Computed values

Ba₂PdScO₆ (Fm3̄m) was studied in r2SCAN meta-GGA, where its first-neighbor distance r(Pd–O) equals 1.99 Å, its first-neighbor distance r(Sc–O) equals 2.09 Å and its first-neighbor distance r(Ba–O) equals 2.88 Å.
Within r2SCAN meta-GGA, ordered La₂Sn₀.₅Si₀.₅ (P1̄) is found to have a shortest Si–Si distance of 2.47 Å, a first-neighbor distance r(La–Si) of 3.08 Å and a first-neighbor distance r(La–Sn) of 3.29 Å.
Ca₃Pt₇Au₂ (R3̄m) was studied in r2SCAN meta-GGA, where its shortest Pt–Pt distance equals 2.67 Å, its first-neighbor distance r(Pt–Au) equals 2.77 Å, its first-neighbor distance r(Ca–Pt) equals 3.08 Å and its first-neighbor distance r(Ca–Au) equals 3.12 Å.
Within r2SCAN meta-GGA, Rb2YF5 (Pnma) is found to have a first-neighbor distance r(Y–F) of 2.18 Å and a first-neighbor distance r(Rb–F) of 2.75 Å.
Within r2SCAN meta-GGA, Nb2MnFe (Fm-3m) is found to have a first-neighbor distance r(Nb–Fe) of 2.65 Å and a first-neighbor distance r(Nb–Mn) of 2.65 Å.
Na₂Al₂O(BO₃)₂ (Cc) was studied in r2SCAN meta-GGA, where its first-neighbor distance r(B–O) equals 1.37 Å, its first-neighbor distance r(Al–O) equals 1.73 Å and its first-neighbor distance r(Na–O) equals 2.35 Å.
Within r2SCAN meta-GGA, Ag₂HgZnF₆ (P2₁/c) is found to have a first-neighbor distance r(Zn–F) of 2.02 Å, a first-neighbor distance r(Hg–F) of 2.29 Å and a first-neighbor distance r(Ag–F) of 2.40 Å.
LaYGa₆ (P6̄m2) was studied in r2SCAN meta-GGA, where its shortest Ga–Ga distance equals 2.69 Å, its first-neighbor distance r(Y–Ga) equals 3.10 Å and its first-neighbor distance r(La–Ga) equals 3.14 Å.